With RPBE//r²SCAN+rVV10, we obtain for the reaction Ru(acac)2(CO)2 → C12H13O6Ru* + H* (by C-H scission; Ru(acac)2(CO)2 = bis(acetylacetonato)dicarbonylruthenium) on clean Cu(111) (slab cell with a surface area of 1.48 nm²) (remark: not checked against measurements) a reaction energy to the adsorbed products relative to the separated reactants (annealed surface) of 2.62 eV.
With transition-state theory on HSE06-D3(BJ)//r²SCAN+rVV10, we obtain for the reaction Mo(CO)6 → MoC6O6(NH2)* (in which the surface's Si-N bond parts, with what it took from the surface in brackets) on (101) face of α-cristobalite (SiO2) bearing 4.9 NH2 groups per square nanometer (A = 1.63 nm², P = 10 Pa) (remark: r2SCAN+rVV10 missed its lab check on sticking probabilities; the slab has a lower form; the surface is metastable, as it has a lower form; with estimated vibrations) a log10 k_fwd (k_fwd in s⁻¹, adsorbed reactant) at 250 °C of -1.6.
Calculations on the reaction Ru(dmpd)* + H2 → RuH* + Hdmpd on amorphous Si3N4 with 4.3 NH2 and 4.3 NH per nm², carrying the product of N-H* + Ru(dmpd)2 → N-Ru(dmpd)* + Hdmpd (slab cell with a surface area of 1.16 nm²) with rev-vdW-DF2//r²SCAN+rVV10 (remark: not checked against measurements; a spin crossing wasn't calculated; its edge-sharing tetrahedra may be unusually reactive; one patch of a glass that a learned potential made; the precursor's own reaction is doubtful; the saddle covers only part of the step; the slab has a lower form) yield an activation barrier relative to the adsorbed state of 0.56 eV and a transition-state level, with the zero of energy at the separated reactants of 0.46 eV.
Calculations on the reaction Mo(cht)(CO)3 → Mo(cht)(CO)2* + CO* (and then CO leaves to the gas; Mo(cht)(CO)3 = tricarbonyl(cycloheptatriene)molybdenum) at a full inhibitor layer of ethanol (bound by EtOH → C2H5O* + ½ H2; 6.7 per nm²) on bare TiN(100) slab (A = 1.78 nm², P = 10 Pa) with transition-state theory on r²SCAN+rVV10 (remark: not checked against measurements; a higher saddle may lie on the way; from a constrained structure, not a true saddle; its electronic state is in doubt; with estimated vibrations) yield an Arrhenius Ea of the reaction from the adsorbed state at 250 °C of 2.22 eV, a log10(ν / s⁻¹) of the reaction out of the adsorbed state at 250 °C of 10.8 and a log10 k_fwd (k_fwd in s⁻¹, adsorbed reactant) at 250 °C of -10.5.